First-principles data

hydroxylated (-111) surface of monoclinic ZrO2 with 4.5 bridging OH groups per nm², Hf atom (bonded to 4 F, and to 2 O of the surface) of intact adsorbed HfF4, surface coverage 0.75 nm⁻² by HSE06 ΔSCF on r2SCAN+rVV10 geometries (remark: its lab check passed, but had no case like this; its calibration, in a metal, may not carry over; a bond of the surface opens; less sure for a transition metal in a compound) => binding energy E_b of the hafnium 4f7/2 level with respect to the vacuum level of the surface without adsorbates (calibrated to one measured line) 22.14 eV
β-Ga2O3 [C2/m], K on Ga's site, on the Ga site with 6 O neighbours at a mean 2.00 Å, net spin 0 μB at charge 0 and 1 μB at charge -1 by HISS (remark: a lower electronic state was found; one charge is never the lowest (negative U); one vibration describes it poorly; from an extrapolated curve; such values missed their lab check) => Huang–Rhys factor on the q = -1 potential energy surface, starting from the q = 0 structure 130
AlCl3 on Al/Ir-terminated IrAl(110) with 2.9 preadsorbed PF3 per nm², surface cell area 1.02 nm² by rev-vdW-DF2 => shortest adsorbate-to-substrate Al–Ir bond distance 2.44 Å, minimum Al(ads)-Al(surf) bond distance 3.12 Å, shortest adsorbate-to-substrate Cl–Al bond distance 2.48 Å, r_max(Al–Cl), adsorbate-internal bonds 2.28 Å
SiH4 adsorbed on the Co/Si-terminated (100) surface of CoSi at an acetylacetonate precoverage of 2.6 nm⁻², 1.56 nm² cell, acac: acetylacetonate by r2SCAN+rVV10//rev-vdW-DF2 (remark: the same calculation in rev-vdW-DF2 missed its lab check on clean surfaces; the slab's lower magnetic state isn't used) => adsorption energy (negative values indicate binding) -0.90 eV
zinc-blende InSb [F-43m], Mn on In's site by r2SCAN+rVV10 => Bader charge of the Mn atom in charge state -1 0.78 e
short-circuited Ru(0001)/ZrO2(111)/Ru(0001) capacitor with a polar Pca2_1 film, 6 cation planes thick, hcp Ru strained to fit the film, abrupt single-domain model, polarization counted from cubic fluorite, with 1 O added for each outermost cation at its top interface, at the bottom electrode by LDA on r2SCAN+rVV10 geometries (remark: the same calculation in r2SCAN+rVV10 missed its lab check; includes any change in the interface's bonding) => electron barrier with polarization pointing away from the electrode minus that with it pointing toward the electrode -0.27 eV
amorphous ternary oxide containing indium and gallium in a mole ratio of 2 to 1, In atom (bonded to 6 O; to 5 O without the defect; 2.42 Å from the defect) at interstitial H (charge -1; as a hydroxyl; nearest metals In at 2.4 Å, In at 2.5 Å, In at 2.5 Å, In at 2.9 Å and Ga at 3.2 Å) by LAK on r2SCAN geometries (remark: such values missed their lab check, which had only other elements; a learned potential made the glass; it may ionize in a larger cell; metals trap two of the electrons, and in HSE06 such forms are almost never as stable as charge +1; includes a lasting rearrangement of the glass) => ¹¹⁵In nuclear quadrupole coupling constant (C_Q) 214 MHz
monoclinic HfO2 [P21/c], La on Hf's site next to Nb on Hf's site, charge +2, spin 1, about C1 symmetry, nucleus: Nb with 7 O at 1.87 to 2.27 Å, part of the defect, 7.77 Å from the atom with the most spin by HSE06 => spin-up minus spin-down electron count in the atom's Voronoi cell 0.000 electrons